* Mo6Pt7 (space group R-3m), on the lattice of Ta6Pt7: DFT (r2SCAN) calculated band gap 0.00 eV
* BaPbHf2O6 (space group Fm-3m): DFT-LDA calculated band gap 3.09 eV
* ordered Ga<sub>0.75</sub>Al<sub>0.25</sub>Se<sub>0.5</sub>S<sub>0.5</sub> (space group P3m1), +2.4% axial strain in the [1-100] direction: HSEsol calculated band gap 1.92 eV
* ordered Ba<sub>0.25</sub>Sr<sub>0.5</sub>Ca<sub>0.25</sub>Zr<sub>0.5</sub>Ti<sub>0.5</sub>O<sub>3</sub> (space group R3m): hybrid DFT (HSE06) calculated band gap 4.06 eV
* Hg1 S1 Se2 Zn2 (space group Cmc2<sub>1</sub>): DFT (PBEsol) calculated band gap 0.62 eV
* Be2 Mg3 Se2 Te3 (space group R3m), biaxial ε<sub>∥</sub> = -1%, (0001) plane: DFT (r2SCAN) calculated band gap 1.89 eV
* A15 Ta<sub>3</sub>Sn, at 8 GPa: LAK calculated band gap 0.00 eV; vs experiment: Ta3Sn (A15, Pm-3n) at ambient pressure: band gap 0 eV (a metal, no gap)
* Al1 Bi1 O3 (space group C2/m), (001)-plane biaxial strain: +2%, cell clamped out of plane: DFT (r2SCAN) calculated band gap 3.06 eV
* Au5 Cr1 (space group C2/m), +1% axial strain in the [001] direction: DFT (r2SCAN) calculated band gap 0.00 eV
* ordered W<sub>0.75</sub>Mo<sub>0.25</sub>SeTe (space group Pm), biaxial ε<sub>∥</sub> = +3%, (001) plane: LDA+SOC calculated band gap 0.00 eV
* C3H20N4S10 (space group Fmm2), at 0.5 GPa: vdW-DF2 calculated band gap 1.45 eV
* R-phase BFO, strained +1.8% in shear between [1-100] and [11-20]: hybrid DFT (HSE06) calculated band gap 3.50 eV
* ordered PbS<sub>0.4</sub>Se<sub>0.4</sub>Te<sub>0.2</sub> (space group C2/m): DFT (r2SCAN) calculated band gap 0.65 eV
* Co1 Cr2 O6 Sn1 (space group R3): DFT (PBEsol) calculated band gap 0.18 eV
* Ga4Al3P6As (space group R3m), +1% biaxial strain in the (10-10) plane, other dimensions held: hybrid DFT (HSE06) calculated band gap 2.04 eV
* ordered Ga<sub>0.5</sub>Al<sub>0.5</sub>Bi (space group Pmm2), biaxial ε<sub>∥</sub> = -1.5%, (001) plane: BEEF-vdW calculated band gap 0.00 eV
* BaSi2 (space group P4332), +2.4% biaxial strain in the (001) plane: DFT (r2SCAN) (remark: doubtful: the gap is so narrow that the bands may be crossed or inverted) calculated band gap 0.10 eV; vs experiment: unstrained BaSi2 (Pnma): band gap 1.3 eV
* ordered W<sub>0.5</sub>Mo<sub>0.5</sub>Se<sub>0.75</sub>Te<sub>1.25</sub> (space group Cm), at 8 GPa: evGW0@r2SCAN calculated band gap 0.69 eV
* Ga1 Ge1 Te3 (space group P-31m): N12-SX calculated band gap 0.58 eV
* C1 Ge1 Si1 (space group I-4m2), (001)-plane biaxial strain: +3%, cell clamped out of plane: DFT (PBEsol) calculated band gap 0.00 eV
* Cr1 Mo1 P2 (space group P-3m1): hybrid DFT (HSE06) calculated band gap 0.00 eV
* Pb5SO8 (space group P21/c), -1% biaxial strain in the (001) plane: HSEsol+SOC calculated band gap 3.10 eV
* Au3 Ta1 (space group P-6m2): DFT (r2SCAN) calculated band gap 0.00 eV
* As2 Ge1 Pb1 (space group I-42d): hybrid DFT (HSE06) calculated band gap 0.22 eV